Simulation summary

Task: estimate the r2SCAN+rVV10 result for the band of the bend of CH bonded to two C and Ru (mixed with the C-C stretch of CH bonded to two C and Ru; the 2nd highest in wavenumber of 3 such; 3 modes per cell) at the reacting site before the step O-H* + O-Ru(EtCp)* → (O)2Ru* + EtCpH (earlier: Ru(EtCp)(dmpd) binds at O-H and loses dmpd as Hdmpd; dmpd = 2,4-dimethylpentadienyl) on amorphous SiO2 with 4.1 OH per nm² (1.5 nm² cell) (remark: not checked against measurements; one small patch, and a learned potential made the glass).
Answer: infrared intensity per cell for polarization perpendicular to the surface 29 km/mol

Q: What does r2SCAN ΔSCF on r2SCAN+rVV10 geometries give for an O atom (in C11H19O2; bonded to C, and to Cu of the surface; one of 2 alike) of reacted 2,2,6,6-tetramethyl-3,5-heptanedione (enol) (split into C11H19O2 (on Cu) and H (on O)) on clean Cu2O(111) (adsorbed at an areal density of 0.81/nm²) (remark: not checked against measurements; another termination may be more stable; the surface is metastable, as it has a lower form; includes a rearrangement of the slab; other products may be lower; less sure, as electrons probably drifted into a level that the hole pulls down)?
A: The core-level O 1s binding-energy shift (relative to O bonded to C in gaseous Hthd) is -0.15 eV and the final-state (screening) part of the O 1s shift (relative to O bonded to C in gaseous Hthd) is -1.79 eV.

Task: estimate the r2SCAN+rVV10 result for the removal of one surface atom as AuCl(g) on initially unpassivated gold (111) surface with chlorine adsorbed to an areal density of 6.9 atoms/nm² (surface area of 0.87 nm² per cell) (remark: not checked against measurements; a rebuilt layer, which a real surface needn't reach; an upper bound).
Answer: removal energy at the easiest site found, with any ligands taken from the surface 3.10 eV

Q: What does r²SCAN give for an O atom (bonded to 2 Ga and 1 Zn; 3.17 Å from the defect) at an O vacancy with one H 4.2 Å away (charge -1; as H on metal; the missing O was bonded to 2 In and 2 Ga; the metals nearest to the vacant site are In at 1.6 Å, Zn at 1.8 Å, Ga at 1.9 Å, Ga at 3.1 Å and Ga at 3.6 Å) in amorphous oxide with a metal composition of In:Ga:Zn = 2:3:1 (remark: such values missed their lab check; a learned potential made the glass; it may ionize in a larger cell; metals trap two of the electrons, and in HSE06 such forms are almost never as stable as charge +1)?
A: The C_Q (e²qQ/h) of ¹⁷O is 5.70 MHz and the asymmetry parameter of the nuclear quadrupole interaction is 0.34.

Task: estimate the ωB97M-V//ωB97X-D3(BJ) result for the NiPr2⁺ (rearranged structure) + TeCl⁻ ion-pair channel of electron collisions with TeCl(NiPr2) in the gas phase (remark: not checked against measurements).
Answer: thermochemical threshold E_th(0 K) 4.25 eV

Task: estimate the rev-vdW-DF2 result for gaseous Hf(C5H5)2(CH6B)Cl (CH6B has SMILES [BH3-]C) (from the P21/c structure with 8 formula units per primitive unit cell, hypothetical, modelled on the Zr analogue's crystal packing).
Answer: net dipole moment 4.51 D, mean distance between bonded hafnium and chlorine atoms 2.439 Å, mean distance between bonded hafnium and carbon atoms 2.501 Å and mean distance between bonded hafnium and boron atoms 2.535 Å

Task: estimate the LAK on r2SCAN geometries result for an O atom (bonded to 1 In and 2 Ga; 3.37 Å from the defect) at interstitial H (charge +1; as a hydroxyl; nearest metals Ga at 2.4 Å, In at 2.6 Å, Ga at 2.7 Å, Ga at 2.7 Å and In at 3.2 Å) in amorphous oxide with a metal composition of In:Ga:Zn = 3:2:1 (remark: such values missed their lab check; a learned potential made the glass).
Answer: C_Q (e²qQ/h) of ¹⁷O 5.05 MHz

Task: estimate the DD-r2SCAN result for Ti replacing Zr paired with N replacing O (Ti(Zr)–N(O)) in m-ZrO2 (ground-state configuration in each charge state) (remark: not checked against measurements).
Answer: relaxation volume for q = -1, E_F at the VBM -2.4 Å^3, relaxation volume (charge state -1, electron reservoir at the CBM) -2.7 Å^3, sensitivity of the defect formation energy to biaxial tensile strain in the (001) plane, charge state -1, electron chemical potential at the VBM 75 meV/% and slope of defect formation energy vs. tensile strain, uniaxial stress along [100], charge -1, Fermi level at the valence band edge -22 meV/%